Within PBEsol, a neutral Sc self-interstitial in I1 O6 Pb1 Sc1 [P312, no. 149] (27-site supercell, all Δμ = 0 relative to the elemental phases) is found to have an E_f of -5.57 eV. Within r2SCAN+SOC, a neutral Sn-on-Nb antisite defect in intermetallic TiNb₂Sn [P4₂/mmc, no. 131] (32-site supercell, all Δμ = 0 relative to the elemental phases) (remark: doubtful: it includes the strain energy of another functional's geometry) is found to have an E_f of 0.24 eV. A neutral Fe vacancy in Fe2PtNi [I4/mmm] (32-atom cell, from the pure elements) was studied in PBEsol, where its E_f equals 1.88 eV. Within HSE06, a neutral In-on-Ga antisite (site 3 of 3) in InGa3AlN5 [R3m] (40-atom cell, from the pure elements) (remark: doubtful: it includes the strain energy of another functional's geometry) is found to have an E_f of 1.62 eV. Within PBEsol, a neutral Pd vacancy (site 5 of 7) in PtPd14Bi [Amm2] (32-atom cell, from the pure elements) is found to have an E_f of 1.53 eV. Within PET-OMat-S (machine-learned potential), a neutral Sn-on-Ge antisite defect (site 2 of 2) in Ge2 Si3 Sn5 [Imm2, no. 44] (30-site supercell, all Δμ = 0 relative to the elemental phases) is found to have an E_f of 0.07 eV. Within r2SCAN+rVV10, the neutral H interstitial in SnO₂ (tin oxide) [Pnma, no. 62] (O-rich environment, 48 atoms per supercell) (remark: doubtful: it includes the strain energy of another functional's geometry) is found to have an E_f of -0.19 eV. A neutral Mg-on-Mn antisite defect in Mg₃MnN₃ (magnesium manganese nitride) [P3, no. 143] (42-site supercell, all Δμ = 0 relative to the elemental phases) was studied in WC (remark: doubtful: it includes the strain energy of another functional's geometry), where its E_f equals 1.06 eV. Within PBEsol, a neutral P-on-Ga antisite (next to 2 P and 2 Sb) in Ga8P5Sb3 [R3] (32-atom cell, from the pure elements) is found to have an E_f of 1.37 eV. A neutral Ca vacancy in Ca2MgPt4Ge3 [C222] (30-atom cell, from the pure elements) was studied in r2SCAN+D3(BJ), where its E_f equals 3.55 eV. A neutral Pd vacancy (site 3 of 3) in Pd5CuIn2 [Pbam] (32-atom cell, from the pure elements) was studied in r²SCAN, where its E_f equals 1.37 eV. A neutral vacancy on the Pd sublattice (site 5 of 5) in intermetallic ScNbPd₁₄ [P4/mmm, no. 123] (32-site supercell, all Δμ = 0 relative to the elemental phases) was studied in OFR2 (remark: doubtful: it includes the strain energy of another functional's geometry), where its E_f equals 1.71 eV. Within r²SCAN, a neutral As vacancy in GaAl2P2As [Cm] (36-atom cell, from the pure elements) is found to have an E_f of 4.33 eV. Within r2SCAN+rVV10, a neutral Re self-interstitial in Re2 Se1 Te3 [P1̄, no. 2] (36-site supercell, all Δμ = 0 relative to the elemental phases) is found to have an E_f of 4.48 eV. A neutral W-on-Mg antisite in Mg2WPd9 [P4/mmm] (48-atom cell, from the pure elements) was studied in PET-OMAD-S (machine-learned potential), where its E_f equals 1.13 eV. Within LDA, a neutral H interstitial in AuCoO2 [P63/mmc] (32-atom cell, from the pure elements) (remark: doubtful: it includes the strain energy of another functional's geometry) is found to have an E_f of 0.37 eV. A neutral As-on-S antisite defect in As1 S1 U1 [P4/nmm, no. 129] (24-site supercell, all Δμ = 0 relative to the elemental phases) was studied in r²SCAN, where its E_f equals 1.92 eV. Within SOGGA, a neutral Ni vacancy in BaNiCu2 [R3m] (32-atom cell, from the pure elements) (remark: doubtful: it includes the strain energy of another functional's geometry) is found to have an E_f of 0.74 eV. Within HSE06, the neutral Ar interstitial in intermetallic ZnSn₄ [C2/c, no. 15] (Sn-rich environment, 30 atoms per supercell) (remark: doubtful: it includes the strain energy of another functional's geometry) is found to have an E_f of 2.44 eV. A neutral Sn vacancy in BaIr2Sn2 [I4/mmm] (25-atom cell, from the pure elements) was studied in PBEsol, where its E_f equals 2.76 eV. The neutral H interstitial in HfI₄ (hafnium iodide) [P1̄, no. 2] (Hf-rich environment, 30 atoms per supercell) was studied in MACE-MPA-0+D3(BJ) (machine-learned potential), where its E_f equals 0.83 eV. A neutral Cd self-interstitial in CdHgZn₂Se₄ (cadmium mercury zinc selenide) [P4̄2m, no. 111] (32-site supercell, all Δμ = 0 relative to the elemental phases) was studied in PBEsol, where its E_f equals 1.41 eV. A neutral H interstitial in Ba2YAg3Bi4 [P-4m2] (30-atom cell, from the pure elements) was studied in r²SCAN, where its E_f equals -0.59 eV. A neutral Ge-on-Ni antisite (site 4 of 4) in Ni9Ge2As [P4/mmm] (48-atom cell, from the pure elements) was studied in MACE-MPA-0 (machine-learned potential), where its E_f equals 0.69 eV. Within SOGGA, a neutral vacancy on the O sublattice (site 6 of 8) in Al2 Ge1 Mg3 O8 [Cm, no. 8] (28-site supercell, all Δμ = 0 relative to the elemental phases) is found to have an E_f of 6.46 eV. Within PBEsol, a neutral Ni-on-Cu antisite in Ni7Cu2 [P-31m] (27-atom cell, Ni-rich) is found to have an E_f of 0.06 eV. A neutral In-on-Pt antisite defect (next to 4 In and 8 Pt) in intermetallic WPt₆In [P4/mmm, no. 123] (32-site supercell, all Δμ = 0 relative to the elemental phases) was studied in r2SCAN+SOC (remark: doubtful: it includes the strain energy of another functional's geometry), where its E_f equals 0.91 eV. Within PET-OMat-S (machine-learned potential), a neutral vacancy on the Rh sublattice (site 3 of 3) in La₂Rh₄AlGe₃ (lanthanum rhodium aluminum germanide) [P4̄m2, no. 115] (30-site supercell, all Δμ = 0 relative to the elemental phases) is found to have an E_f of 1.54 eV. A neutral O vacancy (2-fold site) in BaZnCr2O8 [R-3] (36-atom cell, from the pure elements) was studied in PBEsol, where its E_f equals 3.16 eV. A neutral Ge-on-Sn antisite defect in Ge3 Si3 Sn2 [Amm2, no. 38] (32-site supercell, all Δμ = 0 relative to the elemental phases) was studied in TM (remark: doubtful: it includes the strain energy of another functional's geometry), where its E_f equals -0.18 eV. A neutral Al self-interstitial in Al8 As5 P1 Sb2 [Pm, no. 6] (48-site supercell, all Δμ = 0 relative to the elemental phases) was studied in PBEsol+D3(BJ) (remark: doubtful: it includes the strain energy of another functional's geometry), where its E_f equals 2.25 eV. Within SOGGA11, a neutral As interstitial in In2Ga3As4Sb [I-4m2] (30-atom cell, from the pure elements) (remark: doubtful: it includes the strain energy of another functional's geometry) is found to have an E_f of 1.50 eV.